Computed values

## Ru(0001) surface with a monolayer of hydrogen adsorbed at fcc hollow sites, surface Ru atom (bonded to 2 H and 9 Ru, and to C of the adsorbate; 0.2 Å above the adsorbate-free surface's top heavy atom) beside reacted CF2 (turned into CHF2 (with H from the slab, on Ru)), areal coverage of 0.99 per square nanometer
RPBE ΔSCF on r²SCAN+rVV10 geometries results
remark: its lab check passed, but had no case like this; other products may be lower
Ru 3d5/2 XPS peak position on a Fermi-referenced binding-energy scale calibrated with one measured line: 279.88 eV
Ru 3d5/2 core-level shift with respect to the substrate line: -0.11 eV